Simulation summary

Calculations on the reaction Al(C2H5)2(EtCp)* → Al(C2H5)2* + (EtCp)* on Al-terminated NiAl(100) with optB88-vdW//rev-vdW-DF2 (remark: the same calculation in rev-vdW-DF2 missed its lab check; an adsorbate's ring lies on the surface, and has nearly left its metal) yield an energy barrier for the surface reaction from the adsorbed initial state of 0.67 eV. Calculations on a surface O atom (bonded to Zn, and to Si of the adsorbate; 0.1 Å above the adsorbate-free surface's top heavy atom) beside the adsorbed product of the step O-H* + SiH3(NiPr2) → O-SiH3* + HNiPr2 on hydroxylated wurtzite ZnO(0001), with 5.6 bridging OH per nm² (coverage 0.92 per nm²) with r2SCAN+rVV10 (remark: the slab has an unscreened polarization field; the product may have lower forms) yield an O-Zn bond distance of 2.09 Å and an oxygen–silicon bond distance to the adsorbate of 1.62 Å. Calculations on the Be$_{C}$–V$_{C}$ pair in cubic diamond (carbon) (charge -3, spin 1/2, about Cs symmetry, nucleus: C with 3 C at 1.49 to 1.52 Å, 2.68 Å from the atom with the most spin) with r2SCAN on HSE06 geometries yield a net unpaired spin inside the atomic Voronoi polyhedron of 0.002 electrons. With TASK, we obtain for substitutional Ga on the As site near the interface of Al$_{2}$O$_{3}$ on cation-terminated In$_{0.5}$Ga$_{0.5}$As(001) (8.0 Å into the In0.5Ga0.5As from interface 1, the upper cation-terminated (001) face of In0.5Ga0.5As against Al2O3, at a site bonded to 2 Ga + 2 In) (remark: one site in one model; the same calculation in HSE06 missed its lab check) a defect effective U parameter centered on charge state +1 of 0.27 eV, a defect effective U parameter centered on charge state 0 of 0.65 eV and a defect effective U parameter centered on charge state -1 of 0.40 eV.